First-principles data

the reaction CH3CNCH3* → CH3CNCH2* + H* on Al/Cu-terminated θ-CuAl2(101) by rev-vdW-DF2 → C-H separation at the saddle point for the dissociating bond 1.79 Å, rigid-slab imaginary frequency at the first-order saddle point, given as a positive number 630 cm⁻¹, Bader charge on the adsorbate in the transition state (net) -1.66 e, ZPE(TS) − ZPE(reactant state) -0.17 eV
surface reaction Ti(CH3)_ads → Ti(CH2)_ads + H_ads on Ti5Si3(0001), Si/Ti termination by rev-vdW-DF2 (remark: the program warned about an electronic state) → C-H separation at the saddle point for the dissociating bond 1.37 Å, rigid-slab imaginary frequency at the first-order saddle point, given as a positive number 796 cm⁻¹, ZPE(TS) − ZPE(reactant state) -0.13 eV
C5H6(ad) → C5H5(ad) + H(ad) on the (100) facet of Rh by rev-vdW-DF2 → C-H separation at the saddle point for the dissociating bond 1.33 Å, rigid-slab imaginary frequency at the first-order saddle point, given as a positive number 449 cm⁻¹, Bader charge on the adsorbate in the transition state (net) -0.14 e, ZPE(TS) − ZPE(reactant state) -0.11 eV
CH3OH(ads) → CH2OH(ads) + H(ads) on Ru(0001) at a PF3 precoverage of 2.9 nm⁻², surface cell area 1.02 nm² by rev-vdW-DF2 → C-H separation at the saddle point for the dissociating bond 1.52 Å, rigid-slab imaginary frequency at the first-order saddle point, given as a positive number 949 cm⁻¹, Bader charge on the adsorbate in the transition state (net) -0.05 e, ZPE(TS) − ZPE(reactant state) -0.17 eV
elementary step CHCCHCC* → CCCHCC* + H* on CoAl(110) (Al/Co termination, I precoverage 3.3 nm⁻²), surface cell area 0.91 nm² by rev-vdW-DF2 (remark: the barrier may be too high, as the path starts above the reactants' lowest state) → C-H separation at the saddle point for the dissociating bond 1.52 Å, rigid-slab imaginary frequency at the first-order saddle point, given as a positive number 673 cm⁻¹, Bader charge on the adsorbate in the transition state (net) -1.81 e, ZPE(TS) − ZPE(reactant state) -0.14 eV
Mo((CH3)3CN)2Cl2(ads) → Mo(CH3C(CH2)(CH3)N)((CH3)3CN)Cl2(ads) + H(ads) on the Mo(110) surface precovered with 11.4 O atoms per nm², surface cell area 1.75 nm² by rev-vdW-DF2 (remark: the layer has a lower arrangement that the search missed; the barrier may be too high, as the path starts above the reactants' lowest state; the layer rearranges into a higher form than its reference, and a lower one may exist) → C-H separation at the saddle point for the dissociating bond 1.57 Å, rigid-slab imaginary frequency at the first-order saddle point, given as a positive number 390 cm⁻¹, Bader charge on the adsorbate in the transition state (net) -1.25 e, ZPE(TS) − ZPE(reactant state) -0.16 eV
surface reaction CH3CO_ads → CH2CO_ads + H_ads on RuAl(110), Al/Ru termination by rev-vdW-DF2 → C-H separation at the saddle point for the dissociating bond 1.58 Å, rigid-slab imaginary frequency at the first-order saddle point, given as a positive number 822 cm⁻¹, Bader charge on the adsorbate in the transition state (net) -0.98 e, ZPE(TS) − ZPE(reactant state) -0.14 eV
reaction Ni(dmap)* → Ni(CH3N(CH3)CH2C(CH3)O)* + H* on Al-terminated NiAl(100), dmap: 1-dimethylamino-2-propoxide by rev-vdW-DF2 (remark: the barrier may be too low, as DFT didn't follow the whole path) → C-H separation at the saddle point for the dissociating bond 2.28 Å, rigid-slab imaginary frequency at the first-order saddle point, given as a positive number 405 cm⁻¹, Bader charge on the adsorbate in the transition state (net) -2.31 e, ZPE(TS) − ZPE(reactant state) -0.20 eV
reaction Sc(N(CH3)2)3* → Sc(CH3NCH2)(N(CH3)2)2* + H* on Al/Sc-terminated Al3Sc(111) precovered with 5.4 C2H5 per nm², surface cell area 2.03 nm² by rev-vdW-DF2 (remark: the barrier may be too high, as the path starts above the reactants' lowest state) → C-H separation at the saddle point for the dissociating bond 1.77 Å, rigid-slab imaginary frequency at the first-order saddle point, given as a positive number 610 cm⁻¹, Bader charge on the adsorbate in the transition state (net) -0.15 e, ZPE(TS) − ZPE(reactant state) -0.16 eV
H transfer from adsorbed cyclo[CH2CH2CH2CHCH2CH2CHCH] to the Ir(100) surface to form adsorbed cod, cod: 1,5-cyclooctadiene by rev-vdW-DF2 → C-H separation at the saddle point for the dissociating bond 1.45 Å, rigid-slab imaginary frequency at the first-order saddle point, given as a positive number 704 cm⁻¹, Bader charge on the adsorbate in the transition state (net) -0.04 e, ZPE(TS) − ZPE(reactant state) -0.10 eV
the reaction CH3C(O)O* + O* → CH2C(O)O* + OH* on Pt(111) by rev-vdW-DF2 → C-H separation at the saddle point for the dissociating bond 1.53 Å, H–O distance in the transition state, forming bond 1.14 Å, rigid-slab imaginary frequency at the first-order saddle point, given as a positive number 982 cm⁻¹, Bader charge on the adsorbate in the transition state (net) -1.08 e, ZPE(TS) − ZPE(reactant state) -0.17 eV
adsorbed CH3CH2C → adsorbed CH3CHC + adsorbed H on η2-CuAl(001) with Al/Cu termination, lattice axes labelled so that b < c < a by rev-vdW-DF2 → C-H separation at the saddle point for the dissociating bond 1.78 Å, rigid-slab imaginary frequency at the first-order saddle point, given as a positive number 694 cm⁻¹, Bader charge on the adsorbate in the transition state (net) -1.88 e, ZPE(TS) − ZPE(reactant state) -0.16 eV